We ran RPBE ΔSCF on r²SCAN+rVV10 geometries on a surface Ta atom (bonded to 3 N, and to N and Si of the adsorbate; 0.1 Å above the adsorbate-free surface's top heavy atom) beside reacted SiMe2(NMe2)2 (split into C4H12NSi (on Ta) and C2H6N (on Ta)) on bare θ-TaN(0001), ending in Ta (areal coverage of 1.12 per square nanometer) (remark: its lab check passed, but had no case like this; the surface is metastable, as it has a lower form; its calibration, in a metal, may not carry over; other products may be lower) and found that its Ta 4f7/2 binding energy (referenced to the Fermi level, calibrated to one measured line) is 22.76 eV.

When a surface Ta atom (bonded to 10 Ta, and to Si of the adsorbate; level with the adsorbate-free surface's top heavy atom) beside the adsorbed product of the step SiHMe3 → SiMe3* + H* on Ta(110) (clean surface) (areal coverage of 0.81 per square nanometer) is calculated with r²SCAN ΔSCF on r²SCAN+rVV10 geometries (remark: its lab check passed, but had no case like this; the product may have lower forms), the Ta 4f7/2 binding energy (referenced to the Fermi level, calibrated to one measured line) is 21.91 eV, the ΔBE(Ta 4f7/2) vs. the substrate peak is 0.34 eV, the initial-state Ta 4f7/2 chemical shift referenced to the substrate signal is 0.41 eV and the final-state component of the Ta 4f7/2 CLS (referenced to the substrate line) is -0.07 eV.